Simulation summary

Formula, Space group, Case, Functional, Result
Sc7InN8, C2/m, +1.5% uniaxial strain parallel to [010], DFT (PBE), volume 12 Å³ per atom
Na2Ti7V2O19, C2/m, -, DFT (r2SCAN), net moment 0.1 μB per atom
Ga3ScB2N6, P3m1, -, rev-vdW-DF2, density 4.653 g/cm³; mean distance to the nearest neighbour 1.824 Å; lattice constant a 2.962 Å; lattice constant c 16.90 Å; mean distance from the Sc site to its 4 nearest neighbours 2.074 Å
CoNiTe2, P-3m1, "+2% strain along the [0001] axis, no transverse cell relaxation", SevenNet-l3i5 (machine-learned potential), "energy relative to the unstrained cell 3.917 meV/atom; uniaxial stress, positive in tension 3.379 GPa"
VWO5, Pmn21, -, DFT (PBE), density of states within about 0.4 eV of the Fermi level 0.173 states/eV per atom; spin polarisation near the Fermi level 55.28 %
SrMg2Bi2, P-3m1, at the lattice parameters of CaMg2Bi2, PET-OMat-S (machine-learned potential), elastic constant C44 25.56 GPa; Poisson's ratio (Hill average) 0.280; longitudinal speed of sound in a polycrystal 3.544 km/s; transverse speed of sound in a polycrystal 1.960 km/s; elastic Debye temperature 207.3 K
Fe4GeSi3, R3, -, DFT (PBE), energy of formation -0.4 eV per atom
L11 NiCu, -, -, DFT-LDA, volume 10 Å³ per atom